First-principles data

Calculations on an N atom (in H7NSi3; bonded to 3 Si, and to Ti of the surface) of reacted trisilylamine (split into H8NSi3 (on Si and Ti) and H (on Si and Ti)) on clean C54-TiSi2(001) slab (adsorbed at a surface density of 0.64 × 10¹⁴ per cm²) with r2SCAN on r2SCAN+rVV10 geometries (remark: the thin slab distorts; the surface is metastable, as it has a lower form; other products may be lower) yield a ground-state Bader charge of N of -2.26 e, a Bader charge on N in the core-hole state, including the charge of the hole of -1.76 e and a Bader electrons gained by the adsorbate upon core-hole creation (overestimates the charge transfer) of 0.87.